First-principles data

LC-ωPBE gives a near-interface Ge dangling bond with three Ge back-bonds at GeO₂/Ge(001) in model 2 (2.3 Å into the Ge from interface 1, total charge 0, reaction: Ge• + H2 → Ge-H + H) (remark: one path at one site in one model; not checked against measurements) an asymptotic reaction energy (separated reactants to separated products) of 1.18 eV.